{"formula": "B19 TiPt", "sg": "Pmma", "case": "(110) surface", "xc": "r2SCAN+rVV10", "E_surf [J m-2]": 2.32}
{"formula": "CsAgAu2S2", "sg": "C2/m", "xc": "r2SCAN+rVV10", "crystal density [g cm⁻³]": 6.92, "energy above the convex hull of competing phases [meV per atom]": -10, "E_coh per atom [eV atom⁻¹]": 3.48}
{"formula": "BiInF₈", "sg": "P6₂22, no. 180", "xc": "r2SCAN+rVV10", "remark": "or more", "largest principal effective mass of holes [m₀]": 50}
{"formula": "perovskite-type Sc₃InB", "case": "(100) slab", "xc": "r2SCAN+rVV10", "E_surf [J m-2]": 1.38}
{"formula": "ErNi₂B₂", "sg": "C2/c, no. 15", "xc": "r2SCAN", "remark": "4f moments left out", "net spin moment [μB per atom]": 0.00}
{"formula": "MAB phase Mo₂AlB₂", "case": "(010) slab", "xc": "PET-MAD", "E_ads(N₂, molecular) (MLIP energies and geometries) [eV]": -0.73}
{"formula": "Si: silicon with 1 As, 2 N and 1 H added, in charge state +1, structure e99c95", "xc": "PBEsol", "total energy change from the initial state [eV]": -0.74}
{"formula": "oxygen-bridged dimer H₃C–Si–O–Si(CH₂)–OH", "xc": "PBE", "strain and steric energy [eV per dimer]": 1.22, "ionization energy [eV]": 3.67}